Computed values

r2SCAN on HSE06 geometries gives Cl on C's site next to P on Si's site in 4H-SiC in P63mc (4H polytype, charge -1, spin 1/2, on the hexagonal site of C and the quasi-cubic site of Si, about C1 symmetry) a net spin on all the C atoms of 0.29 electrons, a net spin on all the Cl atoms of 0.02 electrons, a net spin on all the P atoms of 0.00 electrons and a net spin on all the Si atoms of 0.68 electrons.